Simulation summary

Q: What does DFT (r2SCAN) give for Mg<sub>3</sub>Sr (#225)?
A: The Sr 4d PDOS at E<sub>F</sub> (states/eV/Sr atom) is 1.23.

Q: What does DFT (r2SCAN) give for ThCr2Si2-type As<sub>2</sub>LaNi<sub>2</sub>?
A: The La 5d PDOS at E<sub>F</sub> (states/eV/La atom) is 0.39, the La 4f PDOS at E<sub>F</sub> (states/eV/La atom) is 0.12, the Ni 3d PDOS at E<sub>F</sub> (states/eV/Ni atom) is 0.53, the As 4s PDOS at E<sub>F</sub> (states/eV/As atom) is 0.039 and the As 4p PDOS at E<sub>F</sub> (states/eV/As atom) is 0.33.

Q: What does DFT (r2SCAN) give for AuB<sub>3</sub>Pt<sub>6</sub> (#1)?
A: The Pt 5d PDOS at E<sub>F</sub> (states/eV/Pt atom) is 0.31, the Au 5d PDOS at E<sub>F</sub> (states/eV/Au atom) is 0.15 and the B 2p PDOS at E<sub>F</sub> (states/eV/B atom) is 0.22.

Q: What does DFT (r2SCAN) give for AuGe<sub>3</sub>V<sub>12</sub> (#47)?
A: The V 3d PDOS at E<sub>F</sub> (states/eV/V atom) is 1.08, the Au 5d PDOS at E<sub>F</sub> (states/eV/Au atom) is 0.17, the Ge 4s PDOS at E<sub>F</sub> (states/eV/Ge atom) is 0.013 and the Ge 4p PDOS at E<sub>F</sub> (states/eV/Ge atom) is 0.15.

Q: What does DFT (r2SCAN) give for Ga<sub>2</sub>Mg<sub>2</sub>Pd (#12)?
A: The Pd 4d PDOS at E<sub>F</sub> (states/eV/Pd atom) is 0.14, the Ga 4s PDOS at E<sub>F</sub> (states/eV/Ga atom) is 0.064 and the Ga 4p PDOS at E<sub>F</sub> (states/eV/Ga atom) is 0.50.

Task: estimate the DFT (r2SCAN) result for AlGa<sub>2</sub>Zn<sub>6</sub> (#2).
Answer: Zn 3d PDOS at E<sub>F</sub> (states/eV/Zn atom) 0.009, Ga 4s PDOS at E<sub>F</sub> (states/eV/Ga atom) 0.089, Ga 4p PDOS at E<sub>F</sub> (states/eV/Ga atom) 0.28 and Al 3p PDOS at E<sub>F</sub> (states/eV/Al atom) 0.28

Q: What does DFT (r2SCAN) give for Ca6Al2Bi (Immm)?
A: The Ca 3d PDOS at E<sub>F</sub> (states/eV/Ca atom) is 0.50, the Al 3p PDOS at E<sub>F</sub> (states/eV/Al atom) is 0.65, the Bi 6s PDOS at E<sub>F</sub> (states/eV/Bi atom) is 0.014 and the Bi 6p PDOS at E<sub>F</sub> (states/eV/Bi atom) is 0.13.

Q: What does DFT (r2SCAN) give for Ni6GaAs (P4/mmm)?
A: The Ni 3d PDOS at E<sub>F</sub> (states/eV/Ni atom) is 0.69, the Ga 4s PDOS at E<sub>F</sub> (states/eV/Ga atom) is 0.011, the Ga 4p PDOS at E<sub>F</sub> (states/eV/Ga atom) is 0.056, the As 4s PDOS at E<sub>F</sub> (states/eV/As atom) is 0.001 and the As 4p PDOS at E<sub>F</sub> (states/eV/As atom) is 0.13.